| compound | symmetry | theory | result |
|---|---|---|---|
| Mo₆Ta₂W | C2/m | r2SCAN | bulk modulus B 263 GPa |
| MgPdIn2 | Cmcm | r2SCAN | volume-normalized absorption cross section of a small nanosphere in water (400–700 nm) 12 μm²/μm³; volume-normalized absorption cross section of a small nanosphere in water (700–1350 nm) 4.7 μm²/μm³ |